Task: estimate the HSE result for CoGa<sub>2</sub>GeO<sub>6</sub> (No. 15).
Answer: calculated band gap 2.68 eV

Q: What does r²SCAN+rVV10 give for CsAcSeS (R3m)?
A: The calculated band gap is 3.01 eV.

Q: What does r²SCAN give for Th<sub>7</sub>Pt<sub>3</sub> (No. 186)?
A: The calculated band gap is 0.00 eV.
As measured, Th7Pt3 (P63mc) has a band gap of 0 eV (D10_2, a metal, no gap).

Q: What does HSE give for Rb2K2V2O7 (C2/m)?
A: The calculated band gap is 5.09 eV.